Calculated properties

[DD-PBE0 on HSE06 geometries] α-quartz SiO2, O_i defect, charge -1, spin 1/2, about C1 symmetry, nucleus: O with 2 Si at 1.70 to 1.82 Å, part of the defect and with the most spin: isotropic ¹⁷O hyperfine coupling a = -20.2 MHz, axial ¹⁷O hyperfine coupling b (A∥ = a + 2b) = -95.9 MHz, net spin on the atom (in its Voronoi cell) = 0.561 electrons
[PBEsol on HSE06 geometries] monoclinic HfO2 (P21/c), N on O's site next to interstitial H, charge +1, spin 1/2, on the O site with 3 Hf at a mean 2.08 Å, about C1 symmetry, nucleus: O with 3 Hf at 2.05 to 2.14 Å, 2.7 Å from the atom with the most spin (remark: this charge is never the stable one): isotropic ¹⁷O hyperfine coupling a = -4.65 MHz, axial ¹⁷O hyperfine coupling b (A∥ = a + 2b) = -6.99 MHz, quadrupole coupling eQVzz/h of ¹⁷O = 1.35 MHz, net spin on the atom (in its Voronoi cell) = 0.043 electrons
[DD-PBE0 on HSE06 geometries] alpha-Al2O3 (R-3c), P on O's site, charge 0, spin 1/2, about C2 symmetry, nucleus: O with 4 Al at 1.87 to 1.98 Å, 2.76 Å from the atom with the most spin, mean of 2 alike: isotropic ¹⁷O hyperfine coupling a = -46.2 MHz, axial ¹⁷O hyperfine coupling b (A∥ = a + 2b) = -8.90 MHz, quadrupole coupling eQVzz/h of ¹⁷O = 2.09 MHz, net spin on the atom (in its Voronoi cell) = 0.064 electrons